Simulation summary

Q: What does r2SCAN give for Mg3 Zr1 (space group P4/mmm, tetragonal)?
A: The average volume per atom is 22 Å3/atom.

Q: What does r2SCAN give for Fe1 Ga2 Ru4 Sc1 (space group P4/mmm, tetragonal)?
A: The average volume per atom is 14 Å3/atom.